Simulation summary

crystal, symmetry, system, method, surface energy σ [J/m²]
Ta4WGeB2, I4/mcm, (114) face, r2SCAN, 3.08
Cu2SBr, I-42d, (100) face, r2SCAN+rVV10, 0.51